Calculated properties

Within r2SCAN+rVV10, one antimony atom on a suspended hexagonal BN single layer with a four-atom nanopore centred on a missing N site, its three neighbours also missing (adsorbed state, relaxed) is found to have a net atomic charge of Sb from Bader analysis of 1.68 e, a m_Hirshfeld(Sb) of 0.01 μ_B, a net spin magnetization of 1 μ_B and a minimum Sb–N separation of 1.97 angstrom.

Within r2SCAN on r2SCAN+rVV10 geometries, a Sb atom (bonded to 3 Si) of gaseous tris(trimethylsilyl)antimony (Sb(SiMe3)3) (one molecule in free space) is found to have a Sb Bader charge (ground state) of -0.43 e and an atoms-in-molecules (AIM) charge on Sb with the core vacancy present and its charge counted of -0.74 e.

one Sb atom on suspended single-layer 1T-HfS₂ with a closest-spaced pair of V_S, one per face (adsorbed state, relaxed) was studied in r2SCAN+rVV10, where its net atomic charge of Sb from Bader analysis equals -1.04 e and its minimum Sb–Hf separation equals 2.81 angstrom.

Within DFT (r2SCAN), Sb_Ga at the (101̄0) IDB* inversion domain boundary in GaN in P6₃mc (in the q = 0 charge state) is found to have a net atomic charge of Sb from Bader analysis, site nearest the fault plane of 1.60 e, a shortest interatomic distance from Sb at the site adjacent to the fault plane (closest site) of 2.145 angstrom, a Bader charge of Sb far from the fault of 1.54 e, a Sb nearest-neighbour distance far from the fault plane of 2.093 angstrom and a relaxation volume at a bulk-like site far from the fault plane of 11.4 Å^3.

an extra Sb atom in amorphous TaN (relaxed from the largest voids, mean over sites) was studied in DFT (r2SCAN) (remark: a learned potential made the glass), where its net Bader charge on Sb at the saddle point of the lowest-barrier jump equals -0.47 e, its volume enclosed by the zero-flux surfaces around Sb at the lowest-barrier hop's saddle point equals 24.6 Å^3, its local magnetic moment of Sb at the transition state of the lowest-barrier jump equals 0.0 μ_B and its Sb nearest-neighbor distance in the transition state of the easiest hop equals 2.43 angstrom.

Sb replacing Ta at the coherent twin interface with (112) twin plane in Ta in Im3̄m (with an in-plane translation away from the ideal structure) was studied in DFT (r2SCAN), where its net atomic charge of Sb from Bader analysis, site nearest the fault plane equals -1.01 e, its shortest interatomic distance from Sb at the site adjacent to the fault plane (closest site) equals 2.888 angstrom, its Bader charge of Sb far from the fault equals -1.01 e, its Sb nearest-neighbour distance far from the fault plane equals 2.936 angstrom and its relaxation volume at a bulk-like site far from the fault plane equals 2.6 Å^3.

Sb replacing Ru at the coherent twin interface with (101̄1) twin plane in Ru in P6₃/mmc was studied in DFT (r2SCAN), where its Bader charge of Sb at the tighter fault-plane site equals 0.41 e, its distance from Sb to its nearest atom, on the tighter site in the fault plane equals 2.608 angstrom, its Bader charge of Sb far from the fault equals 0.42 e, its Sb nearest-neighbour distance far from the fault plane equals 2.71 angstrom and its relaxation volume at a bulk-like site far from the fault plane equals 6.0 Å^3.

Sb_Cu at the unstable stacking fault along the 1/6[112̄] slip path on (111) in Cu in Fm3̄m was studied in DFT (r2SCAN), where its net atomic charge of Sb from Bader analysis, site nearest the fault plane equals 0.08 e, its shortest interatomic distance from Sb at the site adjacent to the fault plane (closest site) equals 2.576 angstrom, its Bader charge of Sb far from the fault equals 0.08 e, its Sb nearest-neighbour distance far from the fault plane equals 2.606 angstrom and its relaxation volume at a bulk-like site far from the fault plane equals 11.5 Å^3.

Within r2SCAN (VASP), Sb on Si's site at the I3 (T2) stacking fault on (0001) in Si in P63/mmc (charge +1) is found to have a net atomic charge of Sb from Bader analysis, site nearest the fault plane of -0.4 e, a distance from Sb on the site closest to the fault plane to its nearest Si neighbor of 2.553 angstrom, a Sb off-site displacement (site nearest the fault plane) of 0.01 angstrom, a Bader charge of Sb far from the fault of -0.4 e, a d_min(Sb–Si) far from the fault of 2.555 angstrom and an off-center displacement of Sb far from the fault of 0.01 angstrom.